r2SCAN+rVV10 run on free-standing (101) slab of tetragonal (P42/nmc) ZrO2 with 6 cation layers, indexed on a 3.6 × 3.6 × 5.2 Å cell, bare, doped with 2 Sm for Zr and 1 O vacancy per 45 Å² cell, dopants in the second cation layer (remark: this method missed its lab check; the doped film is only metastable with the dopants in the middle) finished: segregation energy from the film center, negative if favorable = -0.433 eV per Sm